First-principles data

F6KLiZr [Immm, #71] by r2SCAN => ρ 3.21 g/cm^3, energy relative to competing phases 28 meV per atom, atomization energy per atom 5.16 eV atom⁻¹
U3Ir4Ge4 [Immm] by r2SCAN (remark: the magnetic order is undecided) => highest magnetic moment on any atom 2.34 Bohr magnetons, saturation magnetization 0.00 T, magnitude of the spin polarisation P at the Fermi energy 0.0 %, magnetic energy difference ΔE = E_other − EFM (lowest-energy other order) -8 meV per magnetic atom
CuMnF4 [I4/mcm], compare: mixture by PBEsol against the same mixture => energy above the competing phase assemblage at the GGA-PBEsol level -5 meV per atom
I6K2Pd [P4/mnc, #128] by r²SCAN+rVV10 => formation energy per atom -0.9 eV atom⁻¹
Tl5YS4 [P2/m] by DD-r²SCANH with spin-orbit coupling => offset of the lowest direct gap above the band gap computed with DD-r²SCANH 0.70 eV
CdHgSe2 [I-42d, #122] by PBE => formation energy per atom -0.4 eV atom⁻¹
Sr3IrN [Cmcm], no spin by r2SCAN => mean atomic volume 25 Å^3/atom
Co3Fe2Ge2Ru [P-4m2, #115] by r2SCAN => highest magnetic moment on any atom 3.12 Bohr magnetons, saturation magnetization 1.33 T, magnitude of the spin polarisation P at the Fermi energy 100 %, magnetic energy difference ΔE = E_other − EFM (lowest-energy other order) 230.5 meV per magnetic atom
PdRu2Sb3Ti2V [Imm2, #44], spin-paired calculation by r2SCAN => formation energy per atom -0.6 eV atom⁻¹
GdAgIn [P-62m] by r2SCAN => formation energy per atom -0.5 eV atom⁻¹
Os2PSbTe2 [P21, #4], spin-paired calculation by PBE => calculated band gap 0.9 eV
calcium monoselenide [P63/mmc, #194] by r2SCAN => mean atomic volume 27 Å^3/atom
La2Mn3O9 [P-3m1, #164] by r2SCAN => modulus of elasticity in shear 118 GPa, modulus of elasticity 297 GPa
Ga2Rh3Y [P6/mmm, #191] by r2SCAN => net spin moment 0.0 μB per atom
Cl6Cs2Po [Fm-3m, #225] by time-dependent r²SCAN => position of the main maximum of −Im(1/ε) in TD-DFT 21.7 eV
AlCaGeH [P3m1, #156] by PBE => calculated band gap 0.5 eV